According to r²SCAN+rVV10, one HCl molecule on free-standing graphene with a 10-atom vacancy cluster (two fused rings) edged by 8 C-H groups (one H per rim carbon) (in its physisorption well) has a distance between the closest pair of molecule Cl and sheet H atoms of 2.96 Å, a Cl-H bond length in the molecule of 1.288 Å, a largest shift in position of a sheet atom of 0.60 Å and a M_tot (spin) of 0.00 Bohr magnetons.